amorphous multicomponent oxide with In, Ga and Zn cations in a mole ratio of 1:1:4, Zn atom (bonded to 5 O; to 4 O without the defect; 2.55 Å from the defect) at interstitial H (charge -1; as a hydroxyl; nearest metals Zn at 2.3 Å, Zn at 2.5 Å, Zn at 2.5 Å, Zn at 2.6 Å and Zn at 2.9 Å) by r²SCAN (remark: such values missed their lab check; a learned potential made the glass; metals trap two of the electrons, and in HSE06 such forms are almost never as stable as charge +1; includes a lasting rearrangement of the glass) → ⁶⁷Zn NMR quadrupolar coupling parameter C_Q 18.3 MHz, η$_Q$ 0.14
diamond cubic Si (space group #227), O$_{\mathrm{i}}$–Pt$_{\mathrm{Si}}$ center, in its lowest form at each charge by HSE06 → relaxation volume at charge +1, Fermi level at the top of the valence band 10.9 Å3, Ω$_{rel}$ for q = +1 with E$_F$ at the conduction-band minimum 8.0 Å3, biaxial strain coefficient of the defect formation energy ((001) plane, tensile positive), lowest value over all orientations, charge state +1, Fermi energy at the valence-band edge -117 meV/%, maximum dE_f/dε over defect orientations for biaxial tensile strain in the (001) plane, q = +1, E$_F$ at the VBM -18 meV/%, rate of change of the formation energy with uniaxial-stress tensile strain along [110], q = +1, Fermi energy at the valence band edge, lowest value over orientations -117 meV/%, upper limit over orientations of the formation energy vs. tensile strain slope, uniaxial stress along [110], charge +1, Fermi energy at the valence band edge 44 meV/%